Calculated properties

compound; case; functional; result
gaseous IF7⁺; doublet, in loosely held pieces, cation of: iodine heptafluoride; ωB97X-D3(BJ); closest I-F distance 1.789 angstrom
gaseous IF7⁻; doublet, anion of: iodine heptafluoride; ωB97X-D3(BJ); "center-to-ligand d_min(I–F) 1.921 angstrom; largest I–F separation between centre and ligand 2.011 angstrom; smallest F–I–F valence angle 74 degrees; widest F–I–F angle 158 degrees"